c-In2O3, beryllium on the indium site, charge -1, on the In site with 6 O at 2.13 to 2.23 Å, atom: In with 6 O at 2.09 to 2.23 Å, 4.1 Å from the defect; r2SCAN ΔSCF (remark: such values missed their lab check, which had only other elements); In 3d XPS chemical shift vs. the equivalent site in the defect-free crystal: -0.71 eV; In 3d core-level binding energy shift relative to the average over In sites in the perfect crystal: -0.75 eV; initial-state component of the indium 3d XPS chemical shift, referenced to the same crystallographic site in the defect-free host: -0.72 eV; ΔEB(In 3d) due to final-state effects (vs. the same site in the pristine host): 0.01 eV
low-density amorphous structure of InGaZnO4 at 4.75 grams per cubic centimetre, In atom (neighbours O at 2.05, 2.10, 2.13, 2.13 and 2.25 Å; nearest metal Ga at 2.86 Å; 2.65 Å from the defect) at interstitial H (charge +1; as a hydroxyl; nearest metals In at 2.5 Å, In at 2.6 Å, In at 2.7 Å, Zn at 2.9 Å and Ga at 3.2 Å); r2SCAN ΔSCF (remark: not checked against measurements; a learned potential made the glass; without the cell's charged background, about 0.2 eV higher per unit of positive charge); In 3d XPS binding energy shift vs. the mean over In atoms in the defect-free film: 0.71 eV
amorphous In-Ga-Zn-O (In:Ga:Zn = 2:2:1), In atom (with a share of the trapped electrons; neighbours O at 2.18, 2.23, 2.27, 2.29 and 2.42 Å; nearest metal Ga at 2.64 Å; 2.75 Å from the defect) at interstitial H (charge -1; as a hydroxyl; nearest metals Zn at 2.3 Å, Ga at 2.4 Å, Ga at 2.4 Å, In at 2.8 Å and In at 2.9 Å); LAK ΔSCF on r2SCAN geometries (remark: not checked against measurements; a learned potential made the glass; it may ionize in a larger cell; metals trap two of the electrons, and in HSE06 such forms are almost never as stable as charge +1; without the cell's charged background, about 0.2 eV higher per unit of positive charge); In 3d XPS binding energy shift vs. the mean over In atoms in the defect-free film: -0.42 eV
amorphous In-Ga-Zn-O (In:Ga:Zn = 3:1:2), In atom (with a share of the trapped electrons; neighbours O at 2.19, 2.20 and 2.21 Å; nearest metal Zn at 2.75 Å; 1.45 Å from the defect) at an O vacancy (charge 0; the missing O was bonded to 1 In, 1 Ga and 2 Zn; nearest metals In at 1.4 Å, Zn at 1.8 Å, Zn at 2.6 Å, Ga at 3.0 Å and Ga at 3.6 Å); HSE06 ΔSCF on r2SCAN geometries (remark: not checked against measurements; a learned potential made the glass); In 3d XPS binding energy shift vs. the mean over In atoms in the defect-free film: -0.27 eV
amorphous InZnO_x (In/Zn = 2/1), In atom (with a share of the trapped electrons; neighbours O at 2.04, 2.18 and 2.31 Å; nearest metal In at 2.71 Å; 3.06 Å from the defect) at interstitial H (charge -1; as a hydroxyl; nearest metals Zn at 2.2 Å, In at 2.6 Å, Zn at 2.9 Å, In at 3.1 Å and In at 3.1 Å); HSE06 ΔSCF on r2SCAN geometries (remark: not checked against measurements; a learned potential made the glass; the structure isn't a minimum in HSE06; it may ionize in a larger cell; metals trap two of the electrons, and in HSE06 such forms are almost never as stable as charge +1; includes a lasting rearrangement of the glass; without the cell's charged background, about 0.2 eV higher per unit of positive charge); In 3d XPS binding energy shift vs. the mean over In atoms in the defect-free film: -0.13 eV
amorphous InGaO_x (In/Ga = 3/1), In atom (neighbours O at 2.04, 2.13, 2.13, 2.16 and 2.20 Å; nearest metal Ga at 3.20 Å; 3.71 Å from the defect) at interstitial H (charge +1; as a hydroxyl; nearest metals In at 2.6 Å, In at 2.7 Å, In at 2.8 Å, Ga at 2.9 Å and In at 3.5 Å); HSE06 ΔSCF on r2SCAN geometries (remark: not checked against measurements; a learned potential made the glass; without the cell's charged background, about 0.2 eV higher per unit of positive charge); In 3d XPS binding energy shift vs. the mean over In atoms in the defect-free film: -0.04 eV
amorphous InGaO_x (In/Ga = 2/1), In atom (neighbours O at 2.09, 2.12, 2.17, 2.18, 2.19 and 2.26 Å; nearest metal Ga at 2.87 Å; 2.56 Å from the defect) at interstitial H (charge +1; as a hydroxyl; nearest metals In at 2.6 Å, In at 2.6 Å, In at 2.9 Å, In at 3.2 Å and Ga at 3.4 Å); r2SCAN ΔSCF (remark: not checked against measurements; a learned potential made the glass; without the cell's charged background, about 0.2 eV higher per unit of positive charge); In 3d XPS binding energy shift vs. the mean over In atoms in the defect-free film: -0.21 eV
amorphous InZnO_x (In/Zn = 5/1), In atom (with a share of the trapped electrons; neighbours O at 2.09, 2.13, 2.24, 2.30 and 2.48 Å; nearest metal In at 2.82 Å; 5.06 Å from the defect) at interstitial H (charge -1; as a hydroxyl; nearest metals In at 2.4 Å, In at 2.6 Å, In at 2.6 Å, In at 2.9 Å and In at 3.0 Å); HSE06 ΔSCF on r2SCAN geometries (remark: not checked against measurements; a learned potential made the glass; it may ionize in a larger cell; metals trap two of the electrons, and in HSE06 such forms are almost never as stable as charge +1; includes a lasting rearrangement of the glass; without the cell's charged background, about 0.2 eV higher per unit of positive charge); In 3d XPS binding energy shift vs. the mean over In atoms in the defect-free film: -0.49 eV
amorphous In-Ga-Zn-O (In:Ga:Zn = 3:1:1), metal atom (of those within 4 Å) whose 1s level changes most at interstitial H (charge +1); LAK ΔSCF on r2SCAN geometries (remark: not checked against measurements; a learned potential made the glass; without the cell's charged background, about 0.2 eV higher per unit of positive charge; some sites include a lasting rearrangement of the glass); average In 3d chemical shift at 11 indium sites from the mean indium binding energy in the defect-free film: 0.27 eV; lowest shift in In 3d core-electron binding energy (ΔCEBE) among 11 indium sites, measured from the indium mean in the defect-free film: 0.06 eV; In 3d BE shift vs. the defect-free film's In mean (highest of 11 sites occupied by In): 0.55 eV; mean In 3d core-level binding-energy shift over the 4 sites bonded to 5 O (relative to the In mean in the defect-free film): 0.40 eV; mean In 3d core-level binding-energy shift over the 6 sites bonded to 6 O (relative to the In mean in the defect-free film): 0.17 eV
amorphous Al2O3 on amorphous InGaZnO4, In atom (bonded to 6 O at 2.08 to 2.42 Å; 3.3 Å from the defect's centre; 4.4 Å into the amorphous InGaZnO4 from the interface) at a Ga vacancy with added 2 H (charge -1; 2.0 Å into the amorphous InGaZnO4 from the interface) in a stack; HSE06 ΔSCF (remark: atoms' shifts narrowly missed their lab check; one small model of the interface; includes a wider rearrangement of the stack; a lower structure may be missing); In 3d core-electron binding energy shift (ΔCEBE), zeroed at the interior average of the amorphous InGaZnO4 film without the defect: -0.15 eV
amorphous InZnO_x (In/Zn = 1/1), In atom (neighbours O at 2.09, 2.14, 2.14, 2.18, 2.34 and 2.48 Å; nearest metal Zn at 2.98 Å), defect-free, quenched sample 2; HSE06 ΔSCF on r2SCAN geometries (remark: not checked against measurements; a learned potential made the glass); In 3d XPS binding energy shift vs. the mean over In atoms in the defect-free film: -0.26 eV
amorphous In-Ga oxide (In:Ga = 1:1), In atom (with a share of the trapped electrons; neighbours O at 2.10, 2.13, 2.28, 2.28 and 2.40 Å; nearest metal Ga at 2.76 Å; 1.99 Å from the defect) at an O vacancy (charge 0; the missing O was bonded to 3 In and 1 Ga; nearest metals Ga at 1.7 Å, In at 2.0 Å, In at 2.5 Å, In at 2.7 Å and In at 3.2 Å); HSE06 ΔSCF on r2SCAN geometries (remark: not checked against measurements; a learned potential made the glass; it may ionize in a larger cell); In 3d XPS binding energy shift vs. the mean over In atoms in the defect-free film: -0.96 eV
amorphous In-Ga-Zn oxide (In:Ga:Zn = 4:1:1), In atom (with a share of the trapped electrons; neighbours O at 2.02, 2.14 and 2.19 Å; nearest metal Ga at 2.77 Å; 2.6 Å from the defect) at interstitial H (charge -1; as a hydroxyl; nearest metals In at 2.6 Å, In at 2.6 Å, Zn at 2.7 Å, In at 2.8 Å and In at 2.8 Å); r2SCAN ΔSCF (remark: not checked against measurements; a learned potential made the glass; metals trap two of the electrons, and in HSE06 such forms are almost never as stable as charge +1; without the cell's charged background, about 0.2 eV higher per unit of positive charge); In 3d XPS binding energy shift vs. the mean over In atoms in the defect-free film: -0.34 eV
amorphous In-Ga-Zn-O (In:Ga:Zn = 2:1:1), In atom (with a share of the trapped electrons; neighbours O at 2.14, 2.23, 2.23 and 2.54 Å; nearest metal Ga at 2.80 Å; 1.75 Å from the defect) at an O vacancy holding one H (charge -1; as H on metal; the missing O was bonded to 2 In and 1 Ga; nearest metals Ga at 1.5 Å, In at 1.7 Å, In at 2.3 Å, Ga at 3.8 Å and In at 3.9 Å); HSE06 ΔSCF on r2SCAN geometries (remark: not checked against measurements; a learned potential made the glass; metals trap two of the electrons, and in HSE06 such forms are almost never as stable as charge +1; without the cell's charged background, about 0.2 eV higher per unit of positive charge); In 3d XPS binding energy shift vs. the mean over In atoms in the defect-free film: -0.23 eV
amorphous InZnO_x (In/Zn = 1/3), In atom (with a share of the trapped electrons; neighbours O at 2.11, 2.18, 2.21 and 2.28 Å; nearest metal In at 3.02 Å; 1.96 Å from the defect) at an O vacancy (charge 0; the missing O was bonded to 3 In and 1 Zn; nearest metals In at 2.0 Å, In at 2.0 Å, In at 2.7 Å, Zn at 2.7 Å and Zn at 2.9 Å); LAK ΔSCF on r2SCAN geometries (remark: not checked against measurements; a learned potential made the glass; it may ionize in a larger cell); In 3d XPS binding energy shift vs. the mean over In atoms in the defect-free film: -0.38 eV
non-crystalline Al2O3 on (001)-oriented In2O3 in the bixbyite structure, In atom (bonded to 6 O at 2.12 to 2.24 Å; 5.9 Å into the bixbyite In2O3 from the interface) in a stack; r2SCAN ΔSCF on HSE06 geometries (remark: atoms' shifts narrowly missed their lab check; one small model of the interface); core-level In 3d binding-energy shift (relative to the mean line inside the bixbyite In2O3): 0.04 eV
amorphous In-Ga-Zn-O (In:Ga:Zn = 1:3:6), In atom (with a share of the trapped electrons; neighbours O at 2.05, 2.15, 2.21 and 2.24 Å; nearest metal Ga at 2.60 Å; 4.67 Å from the defect) at an O vacancy holding one H (charge -1; as H on metal; the missing O was bonded to 2 In, 1 Ga and 1 Zn; nearest metals In at 2.0 Å, Zn at 2.0 Å, Ga at 2.5 Å, In at 2.6 Å and Zn at 3.1 Å); r2SCAN ΔSCF (remark: not checked against measurements; a learned potential made the glass; the structure isn't a minimum in HSE06; metals trap two of the electrons, and in HSE06 such forms are almost never as stable as charge +1; includes a lasting rearrangement of the glass; without the cell's charged background, about 0.2 eV higher per unit of positive charge); In 3d XPS binding energy shift vs. the mean over In atoms in the defect-free film: -0.38 eV
amorphous In-Ga-Zn oxide (In:Ga:Zn = 5:1:6), In atom (neighbours O at 2.14, 2.18, 2.20, 2.22 and 2.47 Å; H at 1.86 Å; nearest metal Zn at 2.96 Å; 1.86 Å from the defect) at interstitial H (charge -1; as H on metal; nearest metals In at 1.9 Å, Zn at 1.9 Å, Zn at 2.4 Å, In at 2.5 Å and Ga at 3.2 Å); LAK ΔSCF on r2SCAN geometries (remark: not checked against measurements; a learned potential made the glass; usually not the lowest form at this charge; without the cell's charged background, about 0.2 eV higher per unit of positive charge); In 3d XPS binding energy shift vs. the mean over In atoms in the defect-free film: -0.11 eV
amorphous In-Ga-Zn-O (In:Ga:Zn = 3:2:1), In atom (neighbours O at 2.01, 2.14, 2.20 and 2.22 Å; H at 1.85 Å; nearest metal Ga at 2.86 Å; 1.85 Å from the defect) at an O vacancy holding one H (charge +1; as H on metal; the missing O was bonded to 3 In and 1 Ga; nearest metals In at 1.9 Å, In at 2.2 Å, In at 2.6 Å, Ga at 2.7 Å and In at 3.8 Å); HSE06 ΔSCF on r2SCAN geometries (remark: not checked against measurements; a learned potential made the glass; without the cell's charged background, about 0.2 eV higher per unit of positive charge); In 3d XPS binding energy shift vs. the mean over In atoms in the defect-free film: 0.13 eV
amorphous In-Ga-Zn oxide (In:Ga:Zn = 1:1:2), In atom (neighbours O at 2.03, 2.05, 2.05 and 2.09 Å; nearest metal In at 3.27 Å; 2.46 Å from the defect) at an O vacancy (charge +2; the missing O was bonded to 2 In and 1 Ga; nearest metals In at 2.2 Å, Ga at 2.5 Å, In at 2.5 Å, Zn at 3.4 Å and In at 3.9 Å); r2SCAN ΔSCF (remark: not checked against measurements; a learned potential made the glass; includes a lasting rearrangement of the glass; without the cell's charged background, about 0.2 eV higher per unit of positive charge); In 3d XPS binding energy shift vs. the mean over In atoms in the defect-free film: -0.23 eV
amorphous In-Ga-Zn-O (In:Ga:Zn = 10:1:1), In atom (with a share of the trapped electrons; neighbours O at 2.16, 2.23, 2.33 and 2.55 Å; nearest metal In at 3.20 Å; 3.32 Å from the defect) at interstitial H (charge -1; as a hydroxyl; nearest metals In at 2.5 Å, In at 2.8 Å, In at 2.8 Å, Ga at 2.8 Å and Zn at 2.9 Å); LAK ΔSCF on r2SCAN geometries (remark: not checked against measurements; a learned potential made the glass; it may ionize in a larger cell; metals trap two of the electrons, and in HSE06 such forms are almost never as stable as charge +1; includes a lasting rearrangement of the glass; without the cell's charged background, about 0.2 eV higher per unit of positive charge); In 3d XPS binding energy shift vs. the mean over In atoms in the defect-free film: -0.64 eV